First-principles data

We ran HSE06 on S on O's site next to Sr on Hf's site in monoclinic HfO2 in P21/c (charge -1, spin 1/2, on the O site with 3 Hf at a mean 2.08 Å, about C1 symmetry, nucleus: O with 3 Hf at 2.06 to 2.25 Å and 1 S at 2.33 Å, 2.33 Å from the atom with the most spin) (remark: this charge is never the stable one) and found that its integrated p spin density inside the atomic PAW sphere is 0.244 electrons.

When monoclinic P21/c Hf0.5Zr0.5O2 with 6.25% cation-site K doping and 4.69% of O sites vacant for charge compensation (zero stress, one Hf15Zr15K2O61 special quasirandom structure (SQS)) is calculated with HSE06 on r2SCAN+rVV10 geometries (remark: not checked against measurements), the calculated band gap (counting any defect levels) is 5.18 eV.

We ran r2SCAN on r2SCAN+rVV10 geometries on a surface Mo atom (bonded to 10 Mo, and to N and Mo of the adsorbate; 0.1 Å above the adsorbate-free surface's top heavy atom; one of 2 alike) beside intact adsorbed Mo(NMe2)4 on bare Mo(110) (coverage 0.89 per nm²) (remark: partly dissociated, with a bond stretched by over 18%) and found that its Mo Bader charge (ground state) is 0.25 e, its QTAIM charge of Mo in the presence of the core hole, including the hole's charge is -0.22 e and its full span of initial-state Mo 3d5/2 XPS shifts within the set of like atoms (highest − lowest) is 0.14 eV.

We ran PBE0-D3(BJ)//ωB97X-D3(BJ) on gaseous ScCl3(NCMe) (name: (acetonitrile)trichloroscandium) (remark: not checked against measurements) and found that its adiabatic electron affinity EA_ad (anion undergoes rearrangement) is 1.55 eV and its anion VDE (rearranged anion structure) is 3.43 eV.

We ran PW6B95-D3(BJ)//ωB97X-D3(BJ) on the gas-phase abstraction Pt(CH3)2(cod) + Br → Pt(CH2)(CH3)(cod) + HBr (cod: 1,5-cyclooctadiene) (remark: the same calculation in ωB97M-V missed its lab check on activation energies; the saddle lies below the separated products) and found that its activation enthalpy at 298 K relative to the separated reactants on the doublet surface is 7.6 kJ mol⁻¹.

We ran RPBE//rev-vdW-DF2 on the dissociation of SiH2Br* into SiHBr* and H* on the Si-terminated HfSi(210) surface (lattice parameters b < c < a) (remark: not checked against measurements) and found that its surface reaction energy ΔE, each adsorbate in its own cell is 0.19 eV.

We ran RPBE//r2SCAN+rVV10 on the etch step *AsH2 + *AsH → *As + AsH3(g) (AsH3 forming from AsH2 and a neighbouring AsH; once the site has reacted with 3 HCl) on bare In0.5Ga0.5As(110) slab (simulation cell of 1.46 nm²) (remark: not checked against measurements; other bonds change too; the alloy is an ordered stand-in; the initial surface may have a lower form; the product's form varies between like surfaces) and found that its energy of reaction to form the isolated products is -0.43 eV.

We ran PBE0-D3(BJ)/SMD//B3LYP-D4 with no outer waters on the binding of C10H12N2O8⁴⁻ to [Sc(H2O)7]³⁺ in water to give [Sc(C10H12N2O8)(H2O)]⁻ and 6 H2O (ligand, in any protonation state: ethylenediaminetetraacetate) (remark: the same calculation in ωB97M-V/SMD missed its lab check; the method's mean absolute error on like measurements is 10.0 log units) and found that its log₁₀ K_bind (25 °C) is 64.1.

When a shorted Hf0.5Zr0.5O2-based FeCAP (Pca21 phase, (111) orientation) with Ir(111) electrodes (6 cation planes thick, ordered alloy, fcc Ir strained to fit the film, abrupt single-domain model, polarization counted from cubic fluorite, with 1 O added for each outermost cation at its top interface, polarized toward the top interface, at the interface that the polarization points toward) is calculated with r2SCAN+rVV10 (remark: not checked against measurements), the number of contacts from film O to electrode Ir, normalized by interface area is 15.5 per nm², the d_min(O_film–Ir_electrode) is 1.83 Å, the average O–Ir contact length (O in the film, Ir in the electrode) is 1.96 Å, the number of contacts from film Hf to electrode Ir, normalized by interface area is 8.8 per nm², the d_min(Hf_film–Ir_electrode) is 3.52 Å and the average Hf–Ir contact length (Hf in the film, Ir in the electrode) is 3.66 Å.

We ran GGA-PBEsol on the band of the bend of OH bonded to Hf and two Zr (the lower in wavenumber of 2 such; one mode per cell) at the reacting site after the step O-H* + O-HfCl3* → (O)2HfCl2* + HCl (earlier: HfCl4 binds at O-H and loses Cl as HCl) on hydroxylated m-ZrO2(-111) surface at a bridging OH coverage of 4.5 nm⁻² (in-plane cell area of 1.3 nm²) (remark: such values missed their lab check in r2SCAN+rVV10; the product may have lower forms) and found that its harmonic vibrational frequency is 578 cm⁻¹.

When a F-on-O substitution complexed with a Ti-on-Mg substitution in magnesium oxide in Fm-3m (charge 0, spin 3/2, about Cs symmetry, nucleus: Mg with 5 O at 2.03 to 2.13 Å, 2.93 Å from the atom with the most spin, mean of 2 alike) is calculated with HSE06, the C_Q(²⁵Mg) is 4.92 MHz, the η_Q is 0.18, the spin-up minus spin-down electron count in the atom's Voronoi cell is 0.090 electrons, the net s-electron spin within the atom's projector augmented-wave sphere is 0.010 electrons, the integrated p spin density inside the atomic PAW sphere is 0.009 electrons and the atomic d spin population ρ_d (PAW sphere) is 0.004 electrons.

When Cl-substituted H/4H-SiC(000-1) (one H atop each outermost C, 3.1 H per nm² replaced) (surface area of 0.98 nm² per cell) is calculated with r2SCAN+rVV10 (remark: on the hexagonally stacked one of this polytype's two terraces), the Bader charge state (average net charge) of newly added Cl attached to 1 C is -0.32 e and the mean bonded Cl-C interatomic distance, added Cl attached to 1 C is 1.833 Å.

When a Mg-on-Al substitution in ordered AlSb0.5As0.5 in P-4m2 (alloy with an ordered atomic arrangement) is calculated with HSE06 (remark: this charge state isn't settled), the Mg–As nearest-neighbour bond length for charge -1 is 2.59 Å and the displacement of Mg from the lattice site in charge state -1 is 0.08 Å.

We ran HISS on an As-on-Al substitution in sapphire (alumina) (spin-polarized, total moment 1 μB at charge state +1 and 0 μB at charge state 0) (remark: one charge is never the lowest (negative U); this method missed its lab check) and found that its transition level ε(0/+) measured from the VBM is 4.06 eV and its transition level ε(0/+) measured down from the CBM is 5.38 eV.

We ran r²SCAN on a Ga atom (bonded to 5 O at 1.83 to 2.05 Å) in a-InGaO (In:Ga = 1:5) (defect-free, melt-quenched sample 7) (remark: such values missed their lab check; a learned potential made the glass) and found that its ⁷¹Ga quadrupolar coupling constant C_Q is 20.5 MHz and its asymmetry parameter η of the electric field gradient tensor is 0.59.

When a Zr-on-Ga substitution in zincblende gallium arsenide in F-43m (charge 0, spin 1/2, about D2 symmetry, nucleus: As with 4 Ga at 2.44 to 2.45 Å, 6.22 Å from the atom with the most spin, mean of 4 alike) is calculated with PBEsol on HSE06 geometries (remark: the isotropic part lacks core polarization; in a test radical the isotropic part was over 25% off the all-electron value), the isotropic hyperfine coupling to arsenic-75 is 11.9 MHz and the ⁷⁵As dipolar hyperfine coupling A_dip (A∥ = A_iso + 2A_dip) is 1.14 MHz.

When a Ru atom (in HO4Ru; bonded to 4 O) of reacted RuO4 (turned into HO4Ru (with H from the slab, on Ge)) on germanium (100) surface (2×1) whose dimers each carry one hydrogen atom and one OH group, with all the groups on the same side of the row (coverage = 0.78/nm2) is calculated with HSE06 ΔSCF on r2SCAN+rVV10 geometries (remark: its lab check passed, but had no case like this; its calibration, in a metal, may not carry over; other products may be lower; less sure, as electrons probably drifted into a level that the hole pulls down; less sure for a transition metal in a compound), the Ru 3d5/2 binding energy (referenced to the vacuum level of the adsorbate-free surface, calibrated to one measured line) is 287.71 eV.

When a Ni-on-La substitution in hexagonal lanthanum oxide (spin-polarized, total moment 4 μB at charge state +1 and 3 μB at charge state 0) is calculated with HSE06 (remark: the same atoms are lower as another defect; such values missed their lab check), the energy of the effective phonon mode at charge +1, 1D configuration coordinate for the +1/0 transition is 21 meV, the E_rel (q = 0, from the q = +1 geometry) is 1.16 eV, the Huang–Rhys factor S for relaxation in charge state 0 from the geometry of charge state +1 is 40, the energy of the effective phonon mode at charge 0, 1D configuration coordinate for the +1/0 transition is 24 meV and the PL band width W(0 K) for electron capture by the +1 state is 0.47 eV.

When the H2O⁺ + Cr(CO)4 + 2e⁻ fragmentation channel of gas-phase Cr(CO)4(OH2) under electron impact is calculated with PBE0-D3(BJ)//ωB97X-D3(BJ) (remark: not checked against measurements), the reaction threshold energy from thermochemistry at 0 K is 13.42 eV.

When a C atom (in a molecule with no bond to the surface; bonded to 2 O and C) of intact adsorbed tBuCOOH on β-Si3N4(0001) with 6.0 NH2 and 6.0 NH per nm² (coverage 0.67 per nm²) is calculated with HSE06 ΔSCF on r2SCAN+rVV10 geometries (remark: its lab check passed, but had no case like this; less sure, as electrons probably drifted into a level that the hole pulls down), the C 1s binding energy (referenced to the vacuum level of the adsorbate-free surface, calibrated to one measured line) is 292.71 eV.

When a Pt-on-Ti substitution in rutile titanium dioxide (charge +2, spin 1, about C1 symmetry, nucleus: O with 3 Ti at 1.92 to 1.99 Å, 2.77 Å from the atom with the most spin, mean of 2 alike) is calculated with PBEsol on HSE06 geometries, the ¹⁷O isotropic hyperfine coupling constant is -0.77 MHz, the axial component of the ¹⁷O hyperfine tensor, (A∥ − A_iso)/2 is -1.85 MHz and the spin-up minus spin-down electron count in the atom's Voronoi cell is 0.022 electrons.

When Y on Al's site next to interstitial N in wurtzite AlN in P63mc (charge +1, spin 1, about C1 symmetry, nucleus: Al with 4 N at 1.81 to 1.86 Å, 1.81 Å from the atom with the most spin) is calculated with r2SCAN on HSE06 geometries (remark: the isotropic part lacks core polarization), the isotropic ²⁷Al HFCC is 8.54 MHz and the ²⁷Al anisotropic hyperfine constant b (A∥ = a + 2b) is 3.74 MHz.

We ran r2SCAN-D4//ωB97X-D3(BJ) on the exit-channel complex of the gas-phase SiHI2CH3 + Al(CH3)3 → SiI2(CH3)2 + AlH(CH3)2 ligand exchange (in the singlet electronic state) (remark: not checked against measurements) and found that its enthalpy minus the summed enthalpies of the isolated reactants, all at 298 K is -46.8 kJ mol⁻¹.

We ran ωB97M-V/SMD//B3LYP-D4 on the second transition state in the aqueous cleavage of the Si-N bond of Si(NH2)2(OH)-NHSiH3 (a cluster model of silicon nitride) by acid hydrolysis with H3O⁺ (4 further explicit waters, etchant at 1 mol/L, associative path; at this point: H transfer) and found that its WBI(Si–N_leaving) is 0.75, its IAO-derived charge of the silicon center is 1.77 e and its intrinsic atomic orbital (IAO) charge of the departing nitrogen is -1.19 e.